DFT results

BeZnMgO3 in P2_1, monoclinic was studied in DFT-r2SCAN, where its enthalpy of formation equals -2.47 eV per atom.
Within DFT-r2SCAN, CuGa2Si2 in Cmcm is found to have an enthalpy of formation of -0.02 eV per atom.
Within DFT-r2SCAN, Li2PtH6 (lithium hexahydridoplatinate(IV)) in Fm-3m, cubic is found to have an enthalpy of formation of -0.43 eV per atom.
NbTi2O5 in Cc, monoclinic was studied in r²SCAN+U, where its enthalpy of formation equals -3.03 eV per atom.
Within r²SCAN+rVV10, Au3W2P5 in Pmn2_1, orthorhombic is found to have an enthalpy of formation of -0.16 eV per atom.
Within r²SCAN+U, Ti11BeO20 in P-1, triclinic is found to have an enthalpy of formation of -3.19 eV per atom.
TiHfAg2O5 in P1, triclinic was studied in DFT-r2SCAN, where its enthalpy of formation equals -2.38 eV per atom.
Within r²SCAN+U+rVV10, Bi2VO4 in P1 is found to have an enthalpy of formation of -1.70 eV per atom.